First-principles data

Crystal & Case & Functional & Remark & Local cation–anion polar displacement normal to the interface at cation plane 1 [angstrom] & Local cation–anion polar displacement normal to the interface at cation plane 2 [angstrom] & Local cation–anion polar displacement normal to the interface at cation plane 3 [angstrom] & Local cation–anion polar displacement normal to the interface at cation plane 4 [angstrom] & Local cation–anion polar displacement normal to the interface at cation plane 5 [angstrom] & Local cation–anion polar displacement normal to the interface at cation plane 6 [angstrom] \\
\hline
a shorted capacitor of tetragonal (P4mm) BaTiO3 (001) between Pd(001) electrodes & 17 cation planes thick, ending in TiO2, fcc Pd strained to fit the film, abrupt single-domain model, planes counted from the interface that the polarization points away from & r2SCAN+rVV10 & not checked against measurements & 0.07 & 0.07 & 0.11 & 0.08 & 0.11 & 0.08 \\
metal-ferroelectric-metal stack of (001)-oriented P4mm PbTiO₃ and Pt(001) electrodes at zero bias & 17 cation planes thick, ending in TiO2, fcc Pt strained to fit the film, abrupt single-domain model, with Zr in place of all the outermost cations at its top interface, polarized toward the top interface, planes counted from the interface that the polarization points away from & r2SCAN+rVV10 & not checked against measurements & 0.33 & 0.53 & 0.38 & 0.54 & 0.38 & 0.54 \\
shorted ZrO₂-based FeCAP (Pca21 phase, (111) orientation) with Pt(111) electrodes & 6 cation planes thick, fcc Pt strained to fit the film, abrupt single-domain model, polarization counted from cubic fluorite, planes counted from the interface that the polarization points away from & r2SCAN+rVV10 & not checked against measurements & 0.12 & 0.17 & 0.16 & 0.17 & 0.16 & 0.23 \\
MFM capacitor of tetragonal (P4mm) BaTiO₃ (001) with its Rh-terminated RhAl(001) top and bottom electrodes shorted & 16 cation planes thick, ending in TiO2 below and BaO above, CsCl-type RhAl strained to fit the film, abrupt single-domain model, polarized toward the top interface, reached by spontaneous reversal from the opposite polarity, planes counted from the interface that the polarization points away from & r2SCAN+rVV10 & not checked against measurements; the electrode is strained by up to 5.7% & 0.11 & 0.12 & 0.15 & 0.13 & 0.15 & 0.13 \\